According to PET-MAD-S 1.6 (machine-learned potential), TaNbC2 (#174) has an elastic stiffness constant C44 of 143.9 GPa, an isotropic Poisson ratio (VRH) of 0.276, a polycrystalline longitudinal sound velocity of 6.631 km/s, a transverse sound velocity vt of the polycrystalline aggregate of 3.687 km/s and a Debye temperature from elastic constants of 530.1 K.
At the PET-OMat-S (machine-learned potential) level, La2MnSn (#160) (remark: not the ground state) shows an elastic stiffness constant C44 of 14.85 GPa, an isotropic Poisson ratio (VRH) of 0.254, a polycrystalline longitudinal sound velocity of 2.793 km/s, a transverse sound velocity vt of the polycrystalline aggregate of 1.605 km/s and a Debye temperature from elastic constants of 174.4 K.
At the PET-OMAD-S (machine-learned potential) level, Pb2MgS2Se (P-3m1) shows an elastic stiffness constant C44 of 44.19 GPa, an isotropic Poisson ratio (VRH) of 0.277, a polycrystalline longitudinal sound velocity of 3.789 km/s, a transverse sound velocity vt of the polycrystalline aggregate of 2.103 km/s and a Debye temperature from elastic constants of 243.0 K.
At the PET-MAD-S 1.6 (machine-learned potential) level, AgIn2BiS2 (#119) shows an elastic stiffness constant C44 of 14.01 GPa, an isotropic Poisson ratio (VRH) of 0.378, a polycrystalline longitudinal sound velocity of 3.289 km/s, a transverse sound velocity vt of the polycrystalline aggregate of 1.458 km/s and a Debye temperature from elastic constants of 159.9 K.
At the r2SCAN+rVV10 level, Ru4S3OCl4 (#156) (remark: doubtful) shows an elastic stiffness constant C44 of 9.42 GPa and an isotropic Poisson ratio (VRH) of 0.302.
According to PET-OMAD-S (machine-learned potential), LiZnSeCl (R3m) has an elastic stiffness constant C44 of 8.21 GPa, an isotropic Poisson ratio (VRH) of 0.336, a polycrystalline longitudinal sound velocity of 3.959 km/s, a transverse sound velocity vt of the polycrystalline aggregate of 1.969 km/s and a Debye temperature from elastic constants of 235.4 K.
According to PBEsol, HgPAs (R3m) has an elastic stiffness constant C44 of 3.59 GPa and an isotropic Poisson ratio (VRH) of 0.289.
At the MACE-MPA-0 (machine-learned potential) level, La2ZnAgGe2 (P-6m2) shows an elastic stiffness constant C44 of 39.25 GPa, an isotropic Poisson ratio (VRH) of 0.263, a polycrystalline longitudinal sound velocity of 4.051 km/s, a transverse sound velocity vt of the polycrystalline aggregate of 2.299 km/s and a Debye temperature from elastic constants of 263.5 K.